First-principles data

Crystal	Symmetry	Method	Result
Y4InSe2S	I4/mmm	PET-MAD-S 1.6 (machine-learned potential)	elastic constant C<sub>44</sub> 21.81 GPa; highest zone-center phonon frequency of the computed cell 235.2 cm-1; energy relative to the composition-weighted average of Y<sub>4</sub>InSe<sub>3</sub> and Y<sub>4</sub>InS<sub>3</sub> in their I4/mmm forms 5.128 meV per atom; Poisson's ratio (Voigt–Reuss–Hill average) 0.301; polycrystalline P-wave velocity 4.715 km/s; transverse acoustic velocity v<sub>T</sub> in polycrystalline form 2.514 km/s
Cu8Ge	I4/mmm	PET-OMat-S (machine-learned potential)	elastic constant C<sub>44</sub> 63.53 GPa; Poisson's ratio (Voigt–Reuss–Hill average) 0.356; polycrystalline P-wave velocity 4.540 km/s; transverse acoustic velocity v<sub>T</sub> in polycrystalline form 2.147 km/s; Debye characteristic temperature from elastic data 312.2 K
Ca<sub>3</sub>NiAl<sub>3</sub>Si<sub>2</sub>	P-62m, No. 189	DFT (PBEsol)	elastic constant C<sub>44</sub> 72.90 GPa; Poisson's ratio (Voigt–Reuss–Hill average) 0.185; polycrystalline P-wave velocity 7.051 km/s; transverse acoustic velocity v<sub>T</sub> in polycrystalline form 4.385 km/s; Debye characteristic temperature from elastic data 538.8 K
Y<sub>3</sub>CuZn<sub>2</sub>	P4/mmm, No. 123	PET-OMAD-S (machine-learned potential)	elastic constant C<sub>44</sub> 40.05 GPa; Poisson's ratio (Voigt–Reuss–Hill average) 0.289; polycrystalline P-wave velocity 4.180 km/s; transverse acoustic velocity v<sub>T</sub> in polycrystalline form 2.277 km/s; Debye characteristic temperature from elastic data 272.9 K
LaTiSb2	P4/nmm	PET-MAD-S 1.6 (machine-learned potential)	elastic constant C<sub>44</sub> 38.66 GPa; Poisson's ratio (Voigt–Reuss–Hill average) 0.290; polycrystalline P-wave velocity 4.060 km/s; transverse acoustic velocity v<sub>T</sub> in polycrystalline form 2.207 km/s; Debye characteristic temperature from elastic data 244.7 K
LaRuNAs	P4/nmm, No. 129	PET-OMat-S (machine-learned potential)	elastic constant C<sub>44</sub> 73.14 GPa; Poisson's ratio (Voigt–Reuss–Hill average) 0.300; polycrystalline P-wave velocity 5.363 km/s; transverse acoustic velocity v<sub>T</sub> in polycrystalline form 2.867 km/s; Debye characteristic temperature from elastic data 367.1 K
Li<sub>2</sub>HfBr<sub>6</sub>	P-31m, No. 162	SevenNet-0+D3(BJ) (machine-learned potential)	elastic constant C<sub>44</sub> 3.92 GPa; Poisson's ratio (Voigt–Reuss–Hill average) 0.277
CsSrBi	P4/nmm, No. 129	MACE-MPA-0+D3(BJ) (machine-learned potential)	elastic constant C<sub>44</sub> 5.13 GPa; Poisson's ratio (Voigt–Reuss–Hill average) 0.313; polycrystalline P-wave velocity 2.214 km/s; transverse acoustic velocity v<sub>T</sub> in polycrystalline form 1.156 km/s; Debye characteristic temperature from elastic data 106.8 K
WPt<sub>12</sub>Cu<sub>3</sub>	P4/mmm, No. 123	MACE-MPA-0 (machine-learned potential)	elastic constant C<sub>44</sub> 106.2 GPa; Poisson's ratio (Voigt–Reuss–Hill average) 0.340
MgBeGe<sub>2</sub>P<sub>4</sub>	I-4, No. 82	PET-OMat-S (machine-learned potential)	elastic constant C<sub>44</sub> 53.56 GPa; Poisson's ratio (Voigt–Reuss–Hill average) 0.253; polycrystalline P-wave velocity 6.387 km/s; transverse acoustic velocity v<sub>T</sub> in polycrystalline form 3.672 km/s; Debye characteristic temperature from elastic data 446.6 K
CoNiCu<sub>2</sub>	R-3m, No. 166	EAM (force field)	elastic constant C<sub>44</sub> 58.28 GPa; Poisson's ratio (Voigt–Reuss–Hill average) 0.293; polycrystalline P-wave velocity 5.099 km/s; transverse acoustic velocity v<sub>T</sub> in polycrystalline form 2.760 km/s; Debye characteristic temperature from elastic data 407.6 K
Ti<sub>10</sub>Ga<sub>6</sub>N	P-31m, No. 162	PET-OMAD-S (machine-learned potential)	elastic constant C<sub>44</sub> 80.37 GPa; Poisson's ratio (Voigt–Reuss–Hill average) 0.244